First-principles data

Task: estimate the r2SCAN meta-GGA result for the titanium iridium platinum silicide TiIr2PtSi4 (space group Pm) ([010] axis strained uniaxially by -3%).
Answer: longest Ti bond length in the first coordination shell 2.635 Å and mean transverse strain ε_trans 1.679 %

Q: What does WC give for intermetallic NiCu (space group Cmmm) (external pressure of 3 GPa)?
A: The mean Fermi velocity ⟨vF⟩ is 3.275 10⁵ m/s.

Q: What does r2SCAN+rVV10 give for the barium antimonide Ba4Sb3 (space group I-43d) (remark: doubtful)?
A: The electronic DOS in a window of about ±0.4 eV centered on the Fermi energy is 0.641 states/eV per atom.

Task: estimate the DFT (PBE) result for half-Heusler NiHfSi ((001)-plane biaxial strain: -3%).
Answer: volume 15.7 Å^3/atom

Task: estimate the PET-OMat-S (machine-learned potential) result for intermetallic CuRuRhNi (space group F-43m).
Answer: ΔEf 0.31 eV atom⁻¹

Task: estimate the DFT-LDA result for intermetallic RhCo (space group P-6m2) ((0001)-plane biaxial strain: +2%) (remark: doubtful).
Answer: volume 12.2 Å^3/atom

Q: What does PET-OMAD-S (machine-learned potential) give for a sheet of hafnium(IV) selenide (in-plane εxx = εyy = +0.5%)?
A: The total energy per atom referenced to zero strain is 0.570 meV/atom and the average in-plane stress σ2D (+ tensile, − compressive) is 0.483 N/m.

Task: estimate the DFT (PBEsol) result for the tin cadmium telluride SnCdTe2 (space group R-3m).
Answer: electronic DOS in a window of about ±0.2 eV centered on the Fermi energy 0.276 states/eV per atom and mean Fermi velocity ⟨vF⟩ 6.375 10⁵ m/s

Task: estimate the PET-OMat-S+D3(BJ) (machine-learned potential) result for CrSbO4 (space group Cmcm) (remark: not the ground state; without LO-TO splitting).
Answer: highest optical phonon frequency at Γ 762 cm-1

Q: What does DFT (PBE) give for the zirconium niobium molybdenum nitride ZrNb2MoN4 (space group Cm)?
A: The ΔEf is -0.95 eV atom⁻¹.

Q: What does PET-OMat-S (machine-learned potential) give for CrTiCN (space group R3m) (remark: not the ground state)?
A: The shear modulus (VRH average) is 105.2 GPa, the isotropic Young's modulus in the Voigt–Reuss–Hill (VRH) scheme is 271.7 GPa, the c11 is 375.8 GPa, the c12 is 147.6 GPa, the c13 is 124.3 GPa and the c33 is 405.7 GPa.

Q: What does DFT (PBE) give for intermetallic RuCr2Pd (space group P4/mmm)?
A: The computed electronic band gap is 0.00 eV.

Task: estimate the DFT (PBEsol) result for RuRhAl (space group I4mm).
Answer: computed electronic band gap 0.00 eV

Task: estimate the WC result for β-cobalt metal (remark: doubtful).
Answer: electronic DOS in a window of about ±0.4 eV centered on the Fermi energy 2.270 states/eV per atom

Q: What does HSE06@PBE give for the tin magnesium oxide SnMgO2 (space group P4/nmm)?
A: The computed electronic band gap is 2.09 eV.

Task: estimate the rev-vdW-DF2 result for SbBAs2 (space group P3m1) (remark: doubtful).
Answer: length of lattice vector c 25.21 Å